Simulation summary

ωB97M-V//ωB97X-D3(BJ) gives gaseous Mo(NMe2)4 (name: tetrakis(dimethylamido)molybdenum) (remark: not checked against measurements; the ion is at best metastable) an adiabatic electron affinity of -0.09 eV.
r2SCAN-D4//ωB97X-D3(BJ) predicts that gaseous Si(CF3)2 (name: bis(trifluoromethyl)silicon) (remark: this method's mean absolute error is over its lab check's limit) has an adiabatic electron affinity of 2.57 eV.
ωB97M-V//ωB97X-D3(BJ) predicts that gaseous NH2CH2CH2 (remark: not checked against measurements) has an adiabatic electron affinity of 0.25 eV.
PBE0-D3(BJ)//ωB97X-D3(BJ) predicts that gaseous AlCl2(dmae) (name: dichloro(2-dimethylaminoethoxo)aluminium) (remark: not checked against measurements; the ion is at best metastable; a dipole-bound anion wouldn't show in this basis) has an adiabatic electron affinity of -0.31 eV.